First-principles data

Q: What does rev-vdW-DF2 give for CHCC adsorbed on Mo(321)?
A: The minimum adsorbate–surface C–Mo distance is 2.09 Å, the carbon–carbon bond length in the adsorbate is 1.37 Å and the length of the C–H bond in the adsorbed state is 1.09 Å.

Q: What does rev-vdW-DF2 give for cyclo[CH2CH2CHCHCH] adsorbed on Mo/N-terminated β-Mo2N(001)?
A: The minimum adsorbate–surface C–Mo distance is 2.22 Å, the minimum adsorbate–surface H–Mo distance is 2.00 Å, the maximum C-H bond length within the adsorbate is 1.17 Å and the maximum C-C bond length within the adsorbate is 1.55 Å.